B3LYP-D4/C-PCM predicts that aqueous Si-Br hydrolysis on post-halogen-etch Si (SiH2(SiH3)-Br cluster) with H3O⁺ as the acid (explicit solvation by 3 further H2O, 1 mol dm⁻³ etchant, by an associative mechanism) (remark: this method missed its lab check; rough, as its top isn't a saddle; probably too high, as the hydronium must stay beside the bond) has a Gibbs free energy increase at 25 °C between the two points that define the ωB97M-V barrier of 58.4 kJ mol⁻¹.

B3LYP-D4/C-PCM gives the wet-etch step in which H2SO4 in water breaks the Si-O bond of the SiO2 cluster model Si(OH)2F-OSi(OH)3 (explicit solvation by 3 extra waters, 1 molar etchant in preassociated form, associative channel) (remark: this method missed its lab check) a Gibbs free energy increase at 25 °C between the two points that define the ωB97M-V barrier of 60.8 kJ mol⁻¹.